Relaxed structures from a DFT study of the ligand transfer F* + Zn(CH3)2 → CH3* + ZnF(CH3), which hands CH3 to a top In atom (originally bonded to 3 O and 3 F) on fluorinated bixbyite In2O3(111), with 3.4 F per nm²

They can include metastable forms and reference structures, such as a clean host or a free molecule. Learned potentials proposed many of the starting structures, and made any amorphous part.

A slab (C2F12H6In48O66Zn), relaxed in r2SCAN+rVV10 with the first 43 atoms held:
135
Lattice="14.3236 0 0 -7.1618 12.4046 0 0 0 25" pbc="T T F"
F 4.151 0.143 6.001
F 12.12 3.526 6
F 5.206 8.733 6
F -0.077 6.39 6.285
F 1.662 9.144 6.285
F -1.592 9.274 6.285
O 3.451 6.006 6.653
O -3.689 6.41 6.653
O 0.23 12.391 6.653
O 8.844 3.03 6.839
O 5.36 3.228 6.839
O 7.274 6.145 6.839
O 10.521 0.148 6.889
O 2.026 3.216 6.889
O 8.93 9.039 6.889
In -1.907 5.341 7.19
In 3.485 8.084 7.189
In -1.586 11.382 7.19
In 3.672 1.929 7.34
In 7.034 1.99 7.258
In 10.812 2.217 7.339
In 9.079 5.097 7.258
In 5.366 5.315 7.258
In 6.993 8.256 7.339
In -0.003 8.269 7.433
In 1.715 5.209 7.535
In -3.512 8.311 7.536
In 1.789 11.287 7.535
In 0.351 2.24 7.654
In -5.401 10.977 7.654
In 5.042 11.591 7.654
O 1.878 0.639 7.798
O 12.827 1.309 7.797
O 6.772 10.455 7.797
O -0.246 4.362 8.107
O 3.502 10.012 8.106
O -3.265 10.432 8.107
O 5.278 0.785 8.201
O 11.001 4.179 8.202
O 5.2 7.438 8.201
O -1.668 7.31 8.318
O 1.661 7.307 8.317
O -0.001 10.191 8.318
O 7.311 2.257 9.327
O 5.462 4.965 9.34
O 8.715 5.227 9.333
O 10.542 1.833 9.53
O 3.484 2.354 9.529
O 7.455 8.218 9.556
O 1.94 4.875 9.704
O -3.914 8.288 9.724
O 1.959 11.638 9.708
O 0.29 2.022 9.826
O -5.558 11.137 9.832
O 5.255 11.649 9.828
In 2.062 0.872 10.142
In 12.536 1.35 10.141
In 6.88 10.191 10.145
In 5.417 1.301 10.206
In 10.477 4.013 10.187
In 5.577 7.071 10.212
In -0.001 4.136 10.303
In -3.565 10.336 10.333
In 3.564 10.334 10.304
In 7.169 4.147 10.37
In 8.741 1.193 10.462
In 3.829 4.226 10.464
In 1.785 6.921 10.468
In 8.906 6.998 10.522
In -2.058 7.403 10.472
In 0.253 10.483 10.485
O -0.293 6.241 10.775
O 1.89 9.021 10.784
O -1.606 9.524 10.836
O -1.933 3.389 10.931
O 5.177 9.046 10.92
O -3.265 12.391 10.922
O 6.87 0.056 11.117
O 10.822 5.895 11.07
O 3.77 6.432 11.128
O 5.605 3.059 11.381
O 8.881 3.319 11.386
O 7.043 6.067 11.401
O 12.634 0.945 12.277
O 1.652 0.999 12.275
O 7.151 10.492 12.287
O 9.111 0.834 12.466
O 0.263 3.931 12.495
O 3.338 4.095 12.466
O -3.888 10.233 12.508
O 3.614 10.659 12.506
O 9.138 7.474 12.61
O 1.479 6.975 12.819
O -1.943 7.532 12.752
O 0.366 10.217 12.805
In -0.347 6.017 12.962
In 2.095 9.091 12.967
In 14.31 0.021 13.138
In -1.688 3.014 13.095
In 5.341 9.4 13.084
In -1.768 9.619 13.084
In -3.677 12.367 13.087
In 10.678 6.142 13.198
In 7.309 0.001 13.314
In 3.502 6.058 13.323
In 10.827 0.166 13.447
In 1.899 2.937 13.431
In 8.703 9.368 13.444
In 8.949 2.908 13.461
In 5.238 3.167 13.462
In 7.292 6.279 13.49
O -1.799 11.655 13.746
O -1.986 4.991 13.775
O 3.773 8.134 13.752
O 7.04 2.103 13.881
O 8.964 5.005 13.877
O 5.472 5.239 13.876
O 3.656 1.86 14.001
O 10.89 2.236 14.004
O 6.899 8.3 13.955
F 0.012 1.911 14.302
F -5.598 11.516 14.291
F 5.484 11.511 14.31
F 2.161 4.768 14.63
F 1.941 11.898 14.639
H -0.331 8.823 14.93
F -4.311 8.949 15.003
H -1.72 7.836 15.442
C -1.301 8.842 15.442
Zn -2.743 10.27 15.703
H 3.69 0.25 16.198
H -1.001 9.077 16.475
C -3.564 11.694 16.711
H -4.622 11.491 16.88
H -3.071 11.796 17.682

A slab (C2F12H6In48O66Zn), relaxed in r2SCAN+rVV10 with the first 43 atoms held:
135
Lattice="14.3236 0 0 -7.1618 12.4046 0 0 0 25" pbc="T T F"
F 4.151 0.143 6.001
F 12.12 3.526 6
F 5.206 8.733 6
F -0.077 6.39 6.285
F 1.662 9.144 6.285
F -1.592 9.274 6.285
O 3.451 6.006 6.653
O -3.689 6.41 6.653
O 0.23 12.391 6.653
O 8.844 3.03 6.839
O 5.36 3.228 6.839
O 7.274 6.145 6.839
O 10.521 0.148 6.889
O 2.026 3.216 6.889
O 8.93 9.039 6.889
In -1.907 5.341 7.19
In 3.485 8.084 7.189
In -1.586 11.382 7.19
In 3.672 1.929 7.34
In 7.034 1.99 7.258
In 10.812 2.217 7.339
In 9.079 5.097 7.258
In 5.366 5.315 7.258
In 6.993 8.256 7.339
In -0.003 8.269 7.433
In 1.715 5.209 7.535
In -3.512 8.311 7.536
In 1.789 11.287 7.535
In 0.351 2.24 7.654
In -5.401 10.977 7.654
In 5.042 11.591 7.654
O 1.878 0.639 7.798
O 12.827 1.309 7.797
O 6.772 10.455 7.797
O -0.246 4.362 8.107
O 3.502 10.012 8.106
O -3.265 10.432 8.107
O 5.278 0.785 8.201
O 11.001 4.179 8.202
O 5.2 7.438 8.201
O -1.668 7.31 8.318
O 1.661 7.307 8.317
O -0.001 10.191 8.318
O 7.298 2.268 9.327
O 5.495 4.978 9.355
O 8.72 5.255 9.361
O 10.549 1.83 9.513
O 3.492 2.352 9.519
O 7.46 8.203 9.579
O 1.936 4.879 9.695
O -3.923 8.286 9.74
O 1.963 11.644 9.696
O 0.29 2.024 9.82
O -5.552 11.138 9.824
O 5.251 11.649 9.82
In 2.07 0.879 10.136
In 12.535 1.355 10.131
In 6.875 10.192 10.117
In 5.428 1.303 10.204
In 10.478 4.03 10.189
In 5.609 7.058 10.238
In -0.003 4.138 10.305
In -3.572 10.338 10.306
In 3.561 10.334 10.289
In 8.744 1.2 10.444
In 3.835 4.227 10.449
In 7.181 4.168 10.425
In 1.792 6.919 10.464
In -2.053 7.4 10.458
In 0.272 10.487 10.465
In 8.899 6.999 10.61
O -0.301 6.256 10.799
O 1.885 9.024 10.781
O -1.598 9.513 10.795
O -1.943 3.395 10.926
O 5.174 9.049 10.905
O -3.253 12.378 10.922
O 6.873 0.039 11.118
O 10.86 5.92 11.089
O 3.775 6.43 11.109
O 8.891 3.269 11.344
O 5.601 3.054 11.38
O 7.061 6.085 11.543
O 7.165 10.52 12.236
O 12.645 0.942 12.255
O 1.668 1.003 12.251
O 9.129 0.812 12.45
O 3.281 4.068 12.417
O 0.255 3.913 12.472
O -3.866 10.224 12.511
O 3.593 10.671 12.484
O 9.178 7.501 12.692
O 1.499 6.967 12.803
O 0.37 10.199 12.821
O -1.894 7.6 12.909
In -0.307 6.003 12.986
In 2.094 9.076 12.971
In 5.296 9.448 13.04
In -1.752 9.679 12.968
In 0.001 0.037 13.108
In -1.682 3.012 13.091
In -3.658 12.365 13.094
In 10.725 6.127 13.217
In 3.494 6.031 13.3
In 0.164 12.397 13.319
In 10.845 0.158 13.446
In 1.89 2.919 13.416
In 8.989 2.854 13.43
In 8.699 9.418 13.357
In 5.226 3.145 13.46
O 9.122 4.895 13.726
In 7.318 6.195 13.745
O 3.776 8.133 13.734
O -1.778 11.614 13.743
O -1.93 4.992 13.789
O 7.051 2.081 13.857
O 5.367 5.184 13.854
O 3.656 1.841 14.008
O 10.932 2.194 14.018
O 6.834 8.463 14.013
F 0.026 1.898 14.298
F 5.507 11.501 14.289
F -5.546 11.574 14.253
F 2.084 4.754 14.596
F 1.955 11.883 14.632
F 9.101 9.002 15.351
C 7.497 6.146 15.944
Zn 7.129 8.758 15.914
H 7.619 5.088 16.183
H 8.378 6.668 16.328
H 6.582 6.484 16.439
C 6.418 9.401 17.577
H 6.451 10.491 17.602
H 5.382 9.085 17.711
H 7.011 9.017 18.408

A slab (C2F12H6In48O66Zn), relaxed in r2SCAN+rVV10 with the first 43 atoms held:
135
Lattice="14.3236 0 0 -7.1618 12.4046 0 0 0 25" pbc="T T F"
F 4.151 0.143 6.001
F 12.12 3.526 6
F 5.206 8.733 6
F -0.077 6.39 6.285
F 1.662 9.144 6.285
F -1.592 9.274 6.285
O 3.451 6.006 6.653
O -3.689 6.41 6.653
O 0.23 12.391 6.653
O 8.844 3.03 6.839
O 5.36 3.228 6.839
O 7.274 6.145 6.839
O 10.521 0.148 6.889
O 2.026 3.216 6.889
O 8.93 9.039 6.889
In -1.907 5.341 7.19
In 3.485 8.084 7.189
In -1.586 11.382 7.19
In 3.672 1.929 7.34
In 7.034 1.99 7.258
In 10.812 2.217 7.339
In 9.079 5.097 7.258
In 5.366 5.315 7.258
In 6.993 8.256 7.339
In -0.003 8.269 7.433
In 1.715 5.209 7.535
In -3.512 8.311 7.536
In 1.789 11.287 7.535
In 0.351 2.24 7.654
In -5.401 10.977 7.654
In 5.042 11.591 7.654
O 1.878 0.639 7.798
O 12.827 1.309 7.797
O 6.772 10.455 7.797
O -0.246 4.362 8.107
O 3.502 10.012 8.106
O -3.265 10.432 8.107
O 5.278 0.785 8.201
O 11.001 4.179 8.202
O 5.2 7.438 8.201
O -1.668 7.31 8.318
O 1.661 7.307 8.317
O -0.001 10.191 8.318
O 7.311 2.257 9.327
O 5.462 4.964 9.339
O 8.715 5.227 9.333
O 10.543 1.834 9.53
O 3.484 2.353 9.53
O 7.455 8.218 9.556
O 1.94 4.875 9.704
O -3.914 8.288 9.724
O 1.96 11.638 9.708
O 0.289 2.022 9.826
O -5.557 11.137 9.832
O 5.255 11.649 9.828
In 2.062 0.872 10.143
In 12.536 1.35 10.141
In 6.879 10.191 10.144
In 5.417 1.3 10.206
In 10.478 4.013 10.187
In 5.577 7.071 10.212
In -0.002 4.137 10.304
In -3.564 10.336 10.333
In 3.564 10.334 10.304
In 7.169 4.147 10.37
In 8.742 1.193 10.463
In 3.829 4.225 10.464
In 1.785 6.921 10.468
In 8.906 6.997 10.52
In -2.058 7.404 10.472
In 0.253 10.484 10.485
O -0.293 6.241 10.775
O 1.89 9.021 10.784
O -1.606 9.525 10.835
O -1.933 3.389 10.932
O 5.177 9.045 10.92
O -3.265 12.391 10.923
O 6.87 0.056 11.118
O 10.823 5.895 11.07
O 3.77 6.432 11.127
O 5.605 3.058 11.38
O 8.881 3.319 11.386
O 7.042 6.066 11.4
O 12.634 0.945 12.278
O 1.651 0.999 12.276
O 7.151 10.492 12.286
O 9.111 0.834 12.467
O 0.263 3.931 12.495
O 3.338 4.094 12.465
O -3.887 10.233 12.508
O 3.615 10.659 12.506
O 9.137 7.473 12.605
O 1.479 6.975 12.819
O -1.943 7.534 12.753
O 0.366 10.217 12.805
In -0.347 6.018 12.961
In 2.095 9.091 12.968
In 14.31 0.02 13.139
In -1.687 3.014 13.096
In 5.341 9.4 13.084
In -1.768 9.621 13.083
In -3.677 12.366 13.088
In 10.677 6.145 13.199
In 7.309 0.001 13.314
In 3.502 6.058 13.322
In 10.827 0.166 13.447
In 1.899 2.937 13.431
In 8.703 9.366 13.44
In 8.949 2.909 13.461
In 5.238 3.167 13.461
In 7.291 6.278 13.488
O -1.799 11.655 13.748
O -1.987 4.993 13.775
O 3.773 8.133 13.751
O 7.041 2.104 13.881
O 8.963 5.006 13.875
O 5.472 5.239 13.876
O 3.656 1.859 14.002
O 10.89 2.237 14.004
O 6.899 8.3 13.954
F 0.013 1.911 14.304
F -5.596 11.512 14.29
F 5.485 11.511 14.311
F 2.161 4.77 14.628
F 1.941 11.897 14.638
H -0.329 8.845 14.932
F -4.309 8.928 14.994
H -1.704 7.836 15.441
C -1.296 8.847 15.447
Zn -2.753 10.252 15.708
H 3.6 0.211 16.193
H -0.996 9.078 16.481
C -3.611 11.656 16.713
H -4.659 11.409 16.887
H -3.118 11.786 17.68

A slab (CF11H3In48O66), relaxed in r2SCAN+rVV10 with the first 43 atoms held:
129
Lattice="14.3236 0 0 -7.1618 12.4046 0 0 0 25" pbc="T T F"
F 4.151 0.143 6.001
F 12.12 3.526 6
F 5.206 8.733 6
F -0.077 6.39 6.285
F 1.662 9.144 6.285
F -1.592 9.274 6.285
O 3.451 6.006 6.653
O -3.689 6.41 6.653
O 0.23 12.391 6.653
O 8.844 3.03 6.839
O 5.36 3.228 6.839
O 7.274 6.145 6.839
O 10.521 0.148 6.889
O 2.026 3.216 6.889
O 8.93 9.039 6.889
In -1.907 5.341 7.19
In 3.485 8.084 7.189
In -1.586 11.382 7.19
In 3.672 1.929 7.34
In 7.034 1.99 7.258
In 10.812 2.217 7.339
In 9.079 5.097 7.258
In 5.366 5.315 7.258
In 6.993 8.256 7.339
In -0.003 8.269 7.433
In 1.715 5.209 7.535
In -3.512 8.311 7.536
In 1.789 11.287 7.535
In 0.351 2.24 7.654
In -5.401 10.977 7.654
In 5.042 11.591 7.654
O 1.878 0.639 7.798
O 12.827 1.309 7.797
O 6.772 10.455 7.797
O -0.246 4.362 8.107
O 3.502 10.012 8.106
O -3.265 10.432 8.107
O 5.278 0.785 8.201
O 11.001 4.179 8.202
O 5.2 7.438 8.201
O -1.668 7.31 8.318
O 1.661 7.307 8.317
O -0.001 10.191 8.318
O 7.321 2.244 9.327
O 5.45 4.944 9.329
O 8.721 5.196 9.325
O 10.578 1.834 9.548
O 3.483 2.34 9.541
O 7.447 8.22 9.536
O 1.935 4.876 9.703
O -3.916 8.297 9.715
O 1.96 11.646 9.697
O 0.294 2.023 9.835
O -5.56 11.143 9.838
O 5.261 11.647 9.838
In 2.05 0.878 10.166
In 5.438 1.3 10.195
In 12.563 1.327 10.205
In 10.516 4.033 10.214
In 5.563 7.069 10.21
In 6.879 10.188 10.17
In -0.005 4.144 10.308
In -3.599 10.338 10.312
In 3.563 10.33 10.3
In 7.163 4.131 10.368
In 8.898 6.965 10.439
In 8.772 1.203 10.462
In 3.822 4.22 10.464
In 1.78 6.923 10.467
In -2.065 7.407 10.47
In 0.26 10.495 10.472
O -0.303 6.266 10.777
O 1.868 9.025 10.772
O -1.639 9.557 10.81
O 5.179 9.041 10.931
O -3.241 12.371 10.898
O -1.917 3.364 10.963
O 6.882 0.055 11.132
O 10.858 5.923 11.112
O 3.759 6.43 11.123
O 5.604 3.041 11.384
O 8.893 3.327 11.377
O 6.993 6.026 11.376
O 1.699 0.982 12.324
O 7.181 10.463 12.309
O 12.754 0.912 12.378
O 9.045 7.444 12.434
O 9.148 0.846 12.461
O 0.287 3.981 12.472
O 3.352 4.092 12.469
O 3.581 10.659 12.462
O -3.955 10.309 12.603
O 1.487 6.984 12.816
O -1.89 7.645 12.829
O 0.359 10.208 12.825
In 3.59 0.05 13.024
In -0.349 6.045 12.962
In 2.101 9.092 12.96
In -1.783 9.708 12.99
In -1.65 3.048 13.133
In 5.346 9.416 13.103
In 7.36 0.013 13.321
In 3.506 6.064 13.321
In 10.656 6.324 13.312
In -7.096 12.375 13.349
In 10.861 0.164 13.439
In 1.904 2.96 13.442
In 8.706 9.237 13.374
In 8.99 2.946 13.455
In 5.267 3.186 13.468
In 7.283 6.256 13.457
O -2.004 5.057 13.747
O 3.784 8.139 13.747
O -1.761 11.651 13.745
O 7.076 2.12 13.871
O 8.974 5.044 13.873
O 5.468 5.245 13.89
O 3.694 1.882 14.033
O 10.917 2.247 13.993
O 6.909 8.273 13.988
F 0.05 2.133 14.367
F 5.3 11.356 14.359
F 2.192 4.789 14.638
F -4.175 8.142 14.622
F 1.946 11.91 14.632
H -4.939 11.546 15.122
C -6.035 11.605 15.119
H 7.889 10.637 15.447
H -6.293 12.308 15.915
